Calculated properties

Q: What does r2SCAN give for orthorhombic Y₂AgAl intermetallic (#51)?
A: The plasma frequency is 3.13 eV, the rms Fermi velocity is 4.08 ×10⁵ m/s, the resistivity times mean free path is 21.8 ×10⁻¹⁶ Ω m², the lowest plasma frequency is 2.98 eV, the highest plasma frequency is 3.36 eV and the resistivity times mean free path along best axis is 20.7 ×10⁻¹⁶ Ω m².

Q: What does r2SCAN give for monoclinic La₃Ag₂In₂ intermetallic (#12)?
A: The electrons per atom (filled shells, La 5d) is 2.0, the band centre from the Fermi level (filled shells, La 5d) is -1.65 eV, the electrons per atom (filled shells, La 4f) is 0.1, the band centre from the Fermi level (filled shells, La 4f) is -1.14 eV, the electrons per atom (filled shells, Ag 4d) is 9.7 and the band centre from the Fermi level (filled shells, Ag 4d) is -5.07 eV.

Q: What does r2SCAN+rVV10 give for triclinic Hg₂SiF₆ (#2)?
A: The volume is 14.3 Å³/atom.

Q: What does r2SCAN+rVV10 give for tetragonal C₁₂H₈CdN₂O₄S (#113)?
A: The energy of formation is -0.23 eV/atom.

Task: estimate the r2SCAN result for orthorhombic calcium platinum antimonide (Ca₃Pt₂Sb₃) (#63).
Answer: absorption of a small sphere in water (400 to 700 nm) 14 μm²/μm³ and absorption of a small sphere in water (700 to 1350 nm) 5.9 μm²/μm³

Q: What does HSE06 give for monoclinic barium copper scandium selenide (BaCuScSe₃) (#11)?
A: The computed least direct gap is 1.24 eV and the computed band gap with spin-orbit coupling is 1.22 eV.

Task: estimate the r2SCAN result for SrYAl4 (F-43m).
Answer: mean Bader charge (Sr) 1.15 e, mean Bader charge (Y) 1.43 e and mean Bader charge (Al) -0.65 e

Task: estimate the r2SCAN result for monoclinic strontium calcium niobium oxide (Sr₃CaNb₂O₉) (#14).
Answer: elastic constant (C11) 207 GPa, elastic constant (C12) 94.4 GPa, elastic constant (C13) 83.8 GPa, elastic constant (C22) 209 GPa, elastic constant (C23) 87.8 GPa and elastic constant (C33) 234 GPa